TaNbNi4Al6 (space group #139)
functional: PET-OMat-S (machine-learned potential)
C44: 117.6 GPa
Poisson's ratio (Voigt–Reuss–Hill average): 0.286
v_L (polycrystal): 6.184 km/s
isotropic aggregate V_S: 3.384 km/s
Debye temperature Θ_D from the average sound velocity: 470.9 K

Mg4Ta2O9 (space group #176)
functional: SevenNet-l3i5 (machine-learned potential)
C44: 43.93 GPa
Poisson's ratio (Voigt–Reuss–Hill average): 0.287
v_L (polycrystal): 5.837 km/s
isotropic aggregate V_S: 3.189 km/s
Debye temperature Θ_D from the average sound velocity: 469.7 K